- HfPt₂Se₅Te (#156): rVV10 V/N 24.3 Å^3/atom
- HfIr₅Al₄ (#123): HISS V/N 13.9 Å^3/atom
- Mg3PtCu2 (P4/mmm): HISS V/N 15.7 Å^3/atom
- Ga₆P₂AsSb₃ (#156): GAM V/N 26.7 Å^3/atom